DFT results

The reaction O-H* + Ta(NtBu)(NEt2)3 → O-Ta(NtBu)(NEt2)2* + HNEt2 (first ligand exchange) on amorphous HfO2 with 6.7 OH/nm² (surface supercell of 1.19 nm²) was studied in r²SCAN+rVV10 (remark: one patch of a glass that a learned potential made), where its change in the pre-reaction adsorption energy on including ZPE equals 0.00 eV.
The etch step Cl(g) → Cl (on its neighbour Si), with none of the surface's bonds parted (the first reaction of Cl• near the Si-Si back bond of (*GeCl)(*Si)2SiCl) on (100)-(2×1) Si0.5Ge0.5 with one Cl on each dimer atom (near the site: one Si atom starts bonded to Si at 2.35, Ge at 2.38, Ge at 2.40, Ge at 2.40 Å, 1.22 nm² cell) was studied in r²SCAN+rVV10 (remark: one random arrangement of the alloy; without the halogen atom's spin-orbit coupling), where its ZPE contribution to the adsorption energy of the unreacted adsorbed state equals 0.01 eV.
The reaction NH2(g) + H* → NH3(g) (abstraction by a radical) at a surface N adatom on H-passivated GaN(0001) (2×2) surface with N adatoms (surface supercell of 1.05 nm²) was studied in r²SCAN+rVV10 (remark: the surface has already gained unpaired spins), where its change in the pre-reaction adsorption energy on including ZPE equals 0.13 eV.
The reaction O-AlMeCl* + H2O → O-AlCl(OH)* + CH4 (co-reactant's ligand exchange; following O-H* + AlMe2Cl → O-AlMeCl* + CH4; the grafted Al is bonded to one O and one OH of the surface) on hydroxylated hexagonal La2O3(0001) surface with 10.0 OH/nm² (surface supercell of 1.20 nm²) was studied in r²SCAN+rVV10, where its change in the pre-reaction adsorption energy on including ZPE equals 0.08 eV and its ΔE_ZPE of the overall reaction, from separated reactants to separated products equals 0.05 eV.
The reaction Y-O-H* + ZrCl4 → Y-O-ZrCl3* + HCl (next cycle's ligand exchange; following O-H* + YCp3 → O-Y(C5H5)2* + CpH and then O-Y(C5H5)2* + H2O → O-Y(C5H5)(OH)* + CpH and then O-Y(C5H5)(OH)* + H2O → O-Y(OH)2* + CpH; the grafted Y is bonded to three O and one OH of the surface) on α-cristobalite SiO2(101) with 4.9 single silanols per nm² (1.63 nm² cell) was studied in r²SCAN+rVV10 (remark: a surface group had already gained or lost an atom, unlike in the equation; includes a rearrangement of the surface; the starting fragment isn't quite the equation's), where its vibrational zero-point contribution to the adsorption energy ΔE_ads in the pre-reaction complex equals 0.06 eV.
Within r²SCAN+rVV10, the reaction Ta-N-H* + Ti(NMe2)4 → Ta-N-Ti(NMe2)3* + HNMe2 (next cycle's ligand exchange; following N-H* + TaCl5 → N-TaCl4* + HCl and then N-TaCl4* + NH3 → N-TaCl3(NH2)* + HCl and then N-TaCl3(NH2)* + NH3 → N-TaCl2(NH2)2* + HCl and then N-TaCl2(NH2)2* + NH3 → N-TaCl(NH2)3* + HCl and then N-TaCl(NH2)3* + NH3 → N-Ta(NH2)4* + HCl; the grafted Ta is bonded to one NH of the surface) on NH2/NH-terminated β-Si3N4(0001) (6.0 and 6.0 nm⁻², respectively) (simulation cell of area 1.50 nm²) is found to have a vibrational zero-point contribution to the adsorption energy ΔE_ads in the pre-reaction complex of 0.00 eV.
The ligand transfer F* + AlCl(CH3)2 → Cl* + AlF(CH3)2, which hands Cl to a top Al atom (originally bonded to 5 F) on 5-fold site of α-AlF3(01-12) (cell area 1.92 nm²) was studied in r²SCAN+rVV10, where its ZPE contribution to the adsorption energy of the unreacted adsorbed state equals 0.05 eV.